| compound | space group | system | method | result | expt. |
|---|---|---|---|---|---|
| osarsite (OsAsS) | P21/c | - | r2SCAN+rVV10 | density 10.11 g/cm^3; energy relative to competing phases -45 meV/atom; cohesive energy per atom 5.37 eV/atom | density = 10.03 g/cm³ (arsenopyrite type, 298 K, X-ray density) |
| Ge9Si | I-4m2, tetragonal | - | DFT-r2SCAN | density 5.03 g/cm^3; energy relative to competing phases 4 meV/atom; cohesive energy per atom 3.95 eV/atom | - |
| RbPd2S3 | R-3m, rhombohedral | - | r2SCAN+rVV10 | density 4.67 g/cm^3; energy relative to competing phases 0 meV/atom; cohesive energy per atom 3.88 eV/atom | - |
| AgIr3O8 | C2/m, monoclinic | no spin | DFT-r2SCAN | density 10.23 g/cm^3; cohesive energy per atom 4.62 eV/atom; total DOS at the Fermi energy 0.675 per eV per atom | - |
| CuScS2 | P6_3mc, hexagonal | - | DFT-r2SCAN | density 3.95 g/cm^3; energy relative to competing phases -28 meV/atom; cohesive energy per atom 4.95 eV/atom | - |
| Be2B2O5 | C2, monoclinic | - | DFT-r2SCAN | density 3.21 g/cm^3; cohesive energy per atom 6.45 eV/atom | - |
| Co3Al3Si4 | Im-3m | - | DFT-r2SCAN | density 4.73 g/cm^3; energy relative to competing phases 41 meV/atom; cohesive energy per atom 4.71 eV/atom; total DOS at the Fermi energy 0.27 per eV per atom | - |
| V2Mo2H | P-4m2, tetragonal | - | DFT-r2SCAN | density 8.11 g/cm^3; total DOS at the Fermi energy 0.396 per eV per atom | - |